DFT results

compound & method & log10 of the hole concentration in cm⁻³ \\
\hline
crystal of GaSe with cadmium doping of 10^18.1 per cm³, thermally annealed at 575 °C following 900 °C growth at anion share 1 under hydrogen at 10^−2 bar & HSE06 defect energies in mass-action equilibrium & 16.45 \\